DFT results

LT-zirconium molybdate (-0.8% biaxial strain in the (001) plane) was studied in DFT-PBEsol, where its calculated E_gap equals 3.1 eV.
Within DD-PBE0, Mg4SSe3 in Pm-3m (at 6 GPa) is found to have a calculated E_gap of 3.0 eV.
Within HSEsol, Ta2TiNi in P4mm (on the lattice of Zr2TiNi) is found to have a calculated E_gap of 0.0 eV.
ScLaAl2Si2 in P-3m1 was studied in hybrid DFT (HSE06), where its calculated E_gap equals 0.0 eV.
Within HISS, AgZn2InO4 in I-42m is found to have a calculated E_gap of 2.1 eV.
Within hybrid DFT (HSE06), Cd2PtAg in Pmmm is found to have a calculated E_gap of 0.0 eV.
Within r²SCAN+rVV10, AlB2N3 in Cm (-1% uniaxial strain along [100]) is found to have a calculated E_gap of 3.3 eV.
Within hybrid DFT (HSE06), Sc3Pd2Mg in P4/mmm is found to have a calculated E_gap of 0.0 eV.
Within hybrid DFT (HSE06), BeZnO2 in I-42d (+1.5% biaxial strain in the (100) plane, other dimensions held) is found to have a calculated E_gap of 4.5 eV.
Within DFT (r2SCAN), Hf3Rh6Zn2Ga in Immm (at 5 GPa) is found to have a calculated E_gap of 0.0 eV.
SrRhO3 in Imma was studied in hybrid DFT (HSE06), where its calculated E_gap equals 0.0 eV.
Within DFT (r2SCAN), Cd2SeTe in I-42d (at 2 GPa) is found to have a calculated E_gap of 1.1 eV.